Calculated properties

In5GaP6 (#115); r2SCAN meta-GGA; volume 25 Å³/atom
Ba2ZnO2Cl2 (C2/m); DFT (PBEsol) (remark: doubtful: two programs disagree under PBEsol); calculated band gap 3.9 eV
Be2SSe (#115), under an applied pressure of 4.5 GPa; SOGGA; lowest optical phonon at the zone centre (negative if imaginary) 173.2 cm⁻¹
CrCo2Al (Fm-3m), -1% biaxial strain in the (001) plane; DFT-LDA; density of states within about 0.2 eV of the Fermi level 1.074 states/eV per atom; mean Fermi velocity 1.186 10⁵ m/s; spin polarisation near the Fermi level 95.86 %; largest spin moment on one atom 1.391 μB
CrIrTe (#63); vdW-DF2; calculated band gap 0.0 eV
CuNiP (#216); LAK; volume 13 Å³/atom
CaPd3B (#99); rev-vdW-DF2; volume 16 Å³/atom
BeCdHg3S5 (#160); r2SCAN meta-GGA (remark: without LO-TO splitting); highest zone-center phonon frequency 614 cm-1
RbK5P2 (#156); PET-OMat-S+D3(BJ) (machine-learned potential); shear modulus (Hill average) 7.47 GPa; Young's modulus (Hill average) 19.23 GPa; elastic constant C11 26.61 GPa; elastic constant C12 13.69 GPa; elastic constant C13 5.03 GPa; elastic constant C33 34.62 GPa
SnSi3 (Cmcm); DFT (PBEsol) (remark: without LO-TO splitting); highest zone-center phonon frequency 470 cm-1
BaHgAsH (P4/nmm), -0.5% biaxial strain in the (001) plane; DFT (PBEsol); lattice constant a 4.507 Å; lattice constant c 8.510 Å; density 7.952 g/cm³; mean distance to the nearest neighbour 2.713 Å; shortest distance from H to its first shell of neighbours 2.613 Å; longest distance from H to its first shell of neighbours 2.613 Å
RbYO2 (R-3m); DFT-LDA; volume 16 Å³/atom
Rb2LiYI6 (#225); HSE06 hybrid DFT (remark: without LO-TO splitting); highest zone-center phonon frequency 188 cm-1
VWS2Te2 (P3m1); rVV10; lowest optical phonon at the zone centre (negative if imaginary) 20.32 cm⁻¹
In3AlSb4 (Pmm2); HSE06 hybrid DFT; calculated band gap 0.7 eV
LiNbCu4 (#216); HSE06 hybrid DFT; density of states within about 0.2 eV of the Fermi level 0.523 states/eV per atom